Computed values

r²SCAN predicts that the scandium platinum aluminum silicide ScPtAlSi (Cmc21, orthorhombic) has a 3d-projected electron count per Sc site in the occupied bands of 1.9, a centroid of the occupied Sc 3d PDOS (EF = 0) of -2.68 eV, a 5d-projected electron count per Pt site in the occupied bands of 9.0, a centroid of the occupied Pt 5d PDOS (EF = 0) of -4.97 eV, a 3p-projected electron count per Al site in the occupied bands of 2.3 and a centroid of the occupied Al 3p PDOS (EF = 0) of -4.32 eV.
r²SCAN predicts that the molybdenum ruthenium boride Mo2Ru6B (Fm-3m, cubic) has a 4d-projected electron count per Mo site in the occupied bands of 5.0, a centroid of the occupied Mo 4d PDOS (EF = 0) of -3.02 eV, a 4d-projected electron count per Ru site in the occupied bands of 7.2, a centroid of the occupied Ru 4d PDOS (EF = 0) of -3.09 eV, a 2p-projected electron count per B site in the occupied bands of 2.4 and a centroid of the occupied B 2p PDOS (EF = 0) of -5.06 eV.
r²SCAN predicts that the Ir-Ga-Sn compound IrGa2Sn (Cmcm, orthorhombic) has a 5d-projected electron count per Ir site in the occupied bands of 8.1, a centroid of the occupied Ir 5d PDOS (EF = 0) of -3.23 eV, a 4s-projected electron count per Ga site in the occupied bands of 1.1, a centroid of the occupied Ga 4s PDOS (EF = 0) of -6.57 eV, a 4p-projected electron count per Ga site in the occupied bands of 2.1 and a centroid of the occupied Ga 4p PDOS (EF = 0) of -4.14 eV.
r2SCAN+U predicts that the barium copper americium oxide Ba2Cu3AmO6 (P4/mmm, tetragonal) has a 5f-projected electron count per Am site in the occupied bands of 6.2, a centre of gravity of the occupied Am 5f states with respect to the top of the valence band of -0.74 eV, a 2p-projected electron count per O site in the occupied bands of 5.1 and a centre of gravity of the occupied O 2p states with respect to the top of the valence band of -3.49 eV.
r2SCAN+rVV10 predicts that FrICl6 (R-3m, rhombohedral) has a 5p-projected electron count per I site in the occupied bands of 3.3, a 3p-projected electron count per Cl site in the occupied bands of 5.4 and a centre of gravity of the occupied Cl 3p states with respect to the top of the valence band of -1.50 eV.
r²SCAN predicts that the lanthanum copper plutonium sulfide La2CuPuS5 (Cmc21, orthorhombic) has a 5f-projected electron count per Pu site in the occupied bands of 5.3, a centroid of the occupied Pu 5f PDOS (EF = 0) of -0.75 eV, a 3p-projected electron count per S site in the occupied bands of 4.6 and a centroid of the occupied S 3p PDOS (EF = 0) of -3.29 eV.
r²SCAN gives SrNi4GeP2 (P4/mmm) a 3d-projected electron count per Ni site in the occupied bands of 8.9, a centroid of the occupied Ni 3d PDOS (EF = 0) of -2.36 eV, a 4s-projected electron count per Ge site in the occupied bands of 1.5, a centroid of the occupied Ge 4s PDOS (EF = 0) of -9.77 eV, a 4p-projected electron count per Ge site in the occupied bands of 3.1 and a centroid of the occupied Ge 4p PDOS (EF = 0) of -4.30 eV.
r2SCAN+rVV10 predicts that ClO2GeF5 (C2221, orthorhombic) has a 4s-projected electron count per Ge site in the occupied bands of 0.5, a centre of gravity of the occupied Ge 4s states with respect to the top of the valence band of -6.50 eV, a 4p-projected electron count per Ge site in the occupied bands of 0.7, a centre of gravity of the occupied Ge 4p states with respect to the top of the valence band of -3.56 eV, a 3p-projected electron count per Cl site in the occupied bands of 2.7 and a centre of gravity of the occupied Cl 3p states with respect to the top of the valence band of -6.69 eV.
r²SCAN gives the sodium beryllium chromium selenide NaBeCrSe3 (Cmcm, orthorhombic) a 3d-projected electron count per Cr site in the occupied bands of 4.7, a centre of gravity of the occupied Cr 3d states with respect to the top of the valence band of -2.06 eV, a 4p-projected electron count per Se site in the occupied bands of 4.7 and a centre of gravity of the occupied Se 4p states with respect to the top of the valence band of -2.57 eV.
r²SCAN predicts that the barium magnesium silver germanide Ba2Mg4AgGe3 (P-4m2, tetragonal) has a 4p-projected electron count per Ge site in the occupied bands of 4.3 and a centroid of the occupied Ge 4p PDOS (EF = 0) of -1.83 eV.
r2SCAN+U gives the strontium chromium fluoride Sr2CrF8 (C2/m, monoclinic) a 3d-projected electron count per Cr site in the occupied bands of 3.6, a centre of gravity of the occupied Cr 3d states with respect to the top of the valence band of -3.40 eV, a 2p-projected electron count per F site in the occupied bands of 5.6 and a centre of gravity of the occupied F 2p states with respect to the top of the valence band of -2.58 eV.
r²SCAN gives the Ca-La-Rh-Al compound CaLaRh2Al4 (Amm2, orthorhombic) a 5d-projected electron count per La site in the occupied bands of 2.2, a centroid of the occupied La 5d PDOS (EF = 0) of -2.51 eV, a 4f-projected electron count per La site in the occupied bands of 0.2, a centroid of the occupied La 4f PDOS (EF = 0) of -1.73 eV, a 4d-projected electron count per Rh site in the occupied bands of 8.5 and a centroid of the occupied Rh 4d PDOS (EF = 0) of -2.79 eV.
r²SCAN predicts that the niobium aluminum boride NbAlB (Cmcm, orthorhombic) has a 4d-projected electron count per Nb site in the occupied bands of 4.3, a centroid of the occupied Nb 4d PDOS (EF = 0) of -2.79 eV, a 3p-projected electron count per Al site in the occupied bands of 2.1, a centroid of the occupied Al 3p PDOS (EF = 0) of -3.64 eV, a 2p-projected electron count per B site in the occupied bands of 2.5 and a centroid of the occupied B 2p PDOS (EF = 0) of -4.65 eV.
r²SCAN gives the niobium gallium antimonide Nb6GaSb (Pm-3, cubic) a 5s-projected electron count per Sb site in the occupied bands of 1.3, a centroid of the occupied Sb 5s PDOS (EF = 0) of -10.68 eV, a 5p-projected electron count per Sb site in the occupied bands of 3.3 and a centroid of the occupied Sb 5p PDOS (EF = 0) of -4.22 eV.
r²SCAN predicts that the zirconium niobium antimonide Zr3NbSb (C2/m, monoclinic) has a 4d-projected electron count per Zr site in the occupied bands of 3.1, a centroid of the occupied Zr 4d PDOS (EF = 0) of -1.66 eV, a 4d-projected electron count per Nb site in the occupied bands of 4.3, a centroid of the occupied Nb 4d PDOS (EF = 0) of -1.44 eV, a 5s-projected electron count per Sb site in the occupied bands of 1.5 and a centroid of the occupied Sb 5s PDOS (EF = 0) of -10.35 eV.
r2SCAN+rVV10 predicts that C32H22Cl2N2O4Pd (P-1) has a 2p-projected electron count per C site in the occupied bands of 2.7, a centre of gravity of the occupied C 2p states with respect to the top of the valence band of -5.06 eV, a 2p-projected electron count per O site in the occupied bands of 4.5, a centre of gravity of the occupied O 2p states with respect to the top of the valence band of -4.79 eV, a 3p-projected electron count per Cl site in the occupied bands of 5.6 and a centre of gravity of the occupied Cl 3p states with respect to the top of the valence band of -1.63 eV.
r²SCAN gives the Sr-Rh-Cu-Ga compound SrRhCu2Ga4 (R-3m, rhombohedral) a 4p-projected electron count per Ga site in the occupied bands of 2.4 and a centroid of the occupied Ga 4p PDOS (EF = 0) of -3.37 eV.
r²SCAN predicts that the strontium rhodium gold germanide Sr2RhAu3Ge4 (P-4m2, tetragonal) has a 4p-projected electron count per Ge site in the occupied bands of 3.1 and a centroid of the occupied Ge 4p PDOS (EF = 0) of -3.37 eV.
r2SCAN+U gives RbPuVF6 (Imma) a 3d-projected electron count per V site in the occupied bands of 3.4, a centre of gravity of the occupied V 3d states with respect to the top of the valence band of -0.86 eV, a 2p-projected electron count per F site in the occupied bands of 5.6 and a centre of gravity of the occupied F 2p states with respect to the top of the valence band of -6.11 eV.
r²SCAN predicts that the lanthanum cobalt carbide La3CoC4 (C2/m, monoclinic) has a 5d-projected electron count per La site in the occupied bands of 2.0, a centroid of the occupied La 5d PDOS (EF = 0) of -2.70 eV, a 4f-projected electron count per La site in the occupied bands of 0.2, a centroid of the occupied La 4f PDOS (EF = 0) of -2.20 eV, a 3d-projected electron count per Co site in the occupied bands of 7.8 and a centroid of the occupied Co 3d PDOS (EF = 0) of -2.00 eV.
r²SCAN gives BaPt2ZnGa (I-4m2) a 5p-projected electron count per Ba site in the occupied bands of 6.0, a centroid of the occupied Ba 5p PDOS (EF = 0) of -13.28 eV, a 5d-projected electron count per Pt site in the occupied bands of 9.2, a centroid of the occupied Pt 5d PDOS (EF = 0) of -3.17 eV, a 3d-projected electron count per Zn site in the occupied bands of 10 and a centroid of the occupied Zn 3d PDOS (EF = 0) of -7.33 eV.
r²SCAN gives Sc2Zr3Ru2 (C2/m) a 3d-projected electron count per Sc site in the occupied bands of 1.7, a centroid of the occupied Sc 3d PDOS (EF = 0) of -1.50 eV, a 4d-projected electron count per Zr site in the occupied bands of 3.0, a centroid of the occupied Zr 4d PDOS (EF = 0) of -2.05 eV, a 4d-projected electron count per Ru site in the occupied bands of 7.4 and a centroid of the occupied Ru 4d PDOS (EF = 0) of -2.66 eV.
r²SCAN gives the La-Hf-Cu compound LaHfCu (P4/nmm, tetragonal) a 3d-projected electron count per Cu site in the occupied bands of 9.6 and a centroid of the occupied Cu 3d PDOS (EF = 0) of -3.37 eV.
r2SCAN+rVV10 predicts that KYCdTe3 (Cmcm) has a 3p-projected electron count per K site in the occupied bands of 6.0, a centre of gravity of the occupied K 3p states with respect to the top of the valence band of -14.02 eV, a 4d-projected electron count per Y site in the occupied bands of 1.9, a 4d-projected electron count per Cd site in the occupied bands of 10, a centre of gravity of the occupied Cd 4d states with respect to the top of the valence band of -8.58 eV and a 5s-projected electron count per Te site in the occupied bands of 1.8.
r²SCAN gives the Ba-Ca-Ag-Zn compound BaCaAgZn (F-43m, cubic) a 5p-projected electron count per Ba site in the occupied bands of 6.0, a centroid of the occupied Ba 5p PDOS (EF = 0) of -13.77 eV, a 4d-projected electron count per Ag site in the occupied bands of 9.9, a centroid of the occupied Ag 4d PDOS (EF = 0) of -4.77 eV, a 3d-projected electron count per Zn site in the occupied bands of 10 and a centroid of the occupied Zn 3d PDOS (EF = 0) of -7.31 eV.
r²SCAN gives FeNi2 (Immm) a 3d-projected electron count per Fe site in the occupied bands of 6.6, a centroid of the occupied Fe 3d PDOS (EF = 0) of -3.24 eV, a 3d-projected electron count per Ni site in the occupied bands of 8.8 and a centroid of the occupied Ni 3d PDOS (EF = 0) of -2.22 eV.
r²SCAN predicts that the Pt-Ag-Au compound Pt4AgAu4 (I4/mmm, tetragonal) has a 5d-projected electron count per Pt site in the occupied bands of 9.1, a centroid of the occupied Pt 5d PDOS (EF = 0) of -2.69 eV, a 4d-projected electron count per Ag site in the occupied bands of 9.8, a centroid of the occupied Ag 4d PDOS (EF = 0) of -4.32 eV, a 5d-projected electron count per Au site in the occupied bands of 9.7 and a centroid of the occupied Au 5d PDOS (EF = 0) of -4.21 eV.
r²SCAN predicts that the yttrium rhodium boride YRhB4 (I4/mmm, tetragonal) has a 4d-projected electron count per Y site in the occupied bands of 1.7, a centroid of the occupied Y 4d PDOS (EF = 0) of -3.79 eV, a 4d-projected electron count per Rh site in the occupied bands of 8.0, a centroid of the occupied Rh 4d PDOS (EF = 0) of -3.26 eV, a 2p-projected electron count per B site in the occupied bands of 2.5 and a centroid of the occupied B 2p PDOS (EF = 0) of -4.68 eV.
r2SCAN+rVV10 gives C15H12N2O2 (Cc, monoclinic) a 2p-projected electron count per N site in the occupied bands of 3.5 and a centre of gravity of the occupied N 2p states with respect to the top of the valence band of -3.39 eV.
r²SCAN predicts that the barium titanium iridium oxide Ba4TiIr2O10 (Cmc21, orthorhombic) has a 2p-projected electron count per O site in the occupied bands of 5.0 and a centre of gravity of the occupied O 2p states with respect to the top of the valence band of -3.58 eV.
r2SCAN+U gives KMnS2O8 (C2/m, monoclinic) a 3p-projected electron count per K site in the occupied bands of 6.0, a centre of gravity of the occupied K 3p states with respect to the top of the valence band of -11.11 eV, a 3d-projected electron count per Mn site in the occupied bands of 4.9, a centre of gravity of the occupied Mn 3d states with respect to the top of the valence band of -3.48 eV, a 3p-projected electron count per S site in the occupied bands of 1.2 and a centre of gravity of the occupied S 3p states with respect to the top of the valence band of -6.52 eV.
r²SCAN gives hcp La (P63/mmc) a 5d-projected electron count per La site in the occupied bands of 2.3, a centroid of the occupied La 5d PDOS (EF = 0) of -0.88 eV, a 4f-projected electron count per La site in the occupied bands of 0.1 and a centroid of the occupied La 4f PDOS (EF = 0) of -0.55 eV.